{"compound": "CaRhAl", "space_group": "Pnma", "system": "spin-orbit: if heavy", "method": "r²SCAN", "r2SCAN logarithmically averaged phonon energy ħω_log, with the spin-orbit coupling correction if any [meV]": 13.9, "clean-limit λL (r2SCAN, SOC-corrected where applicable) [nm]": 53, "ξ_clean (r²SCAN, incl. spin-orbit coupling correction, if any) [nm]": 3696, "electron–phonon coupling constant times mean square phonon energy [meV²]": 130}
{"compound": "Ti4CO", "space_group": "I-4m2", "system": "spin-orbit: if heavy", "method": "r²SCAN", "r2SCAN logarithmically averaged phonon energy ħω_log, with the spin-orbit coupling correction if any [meV]": 21.9, "clean-limit λL (r2SCAN, SOC-corrected where applicable) [nm]": 88, "ξ_clean (r²SCAN, incl. spin-orbit coupling correction, if any) [nm]": 153, "spread of the SC gap Δ(k) over the FS (r2SCAN, incl. any SOC correction) [%]": 48, "electron–phonon coupling constant times mean square phonon energy (r2SCAN, including any spin–orbit correction) [meV²]": 597}
{"compound": "LiSc3Ru2", "space_group": "P-3m1", "system": "spin-orbit: if heavy", "method": "r²SCAN", "r2SCAN logarithmically averaged phonon energy ħω_log, with the spin-orbit coupling correction if any [meV]": 17.3, "electron–phonon coupling constant times mean square phonon energy (r2SCAN, including any spin–orbit correction) [meV²]": 135}
{"compound": "TiNbB", "space_group": "Cmcm", "system": "spin-orbit: if heavy", "method": "r²SCAN", "r2SCAN logarithmically averaged phonon energy ħω_log, with the spin-orbit coupling correction if any [meV]": 19.2, "clean-limit λL (r2SCAN, SOC-corrected where applicable) [nm]": 49, "ξ_clean (r²SCAN, incl. spin-orbit coupling correction, if any) [nm]": 31, "spread of the SC gap Δ(k) over the FS (r2SCAN, incl. any SOC correction) [%]": 43, "electron–phonon coupling constant times mean square phonon energy (r2SCAN, including any spin–orbit correction) [meV²]": 570, "Jd (clean limit) [MA/cm²]": 131.9}
{"compound": "Ti2N", "space_group": "P4/nmm", "system": "spin-orbit: if heavy", "method": "r²SCAN", "r2SCAN logarithmically averaged phonon energy ħω_log, with the spin-orbit coupling correction if any [meV]": 33.3, "clean-limit λL (r2SCAN, SOC-corrected where applicable) [nm]": 51, "ξ_clean (r²SCAN, incl. spin-orbit coupling correction, if any) [nm]": 1786, "spread of the SC gap Δ(k) over the FS (r2SCAN, incl. any SOC correction) [%]": 361, "electron–phonon coupling constant times mean square phonon energy (r2SCAN, including any spin–orbit correction) [meV²]": 600, "Jd (clean limit) [MA/cm²]": 2.17}
{"compound": "MgAg2In3", "space_group": "P-4m2", "system": "spin-orbit: if heavy", "method": "r²SCAN", "r2SCAN logarithmically averaged phonon energy ħω_log, with the spin-orbit coupling correction if any [meV]": 9.6, "clean-limit λL (r2SCAN, SOC-corrected where applicable) [nm]": 33, "ξ_clean [nm]": 4416, "electron–phonon coupling constant times mean square phonon energy (r2SCAN, including any spin–orbit correction) [meV²]": 65}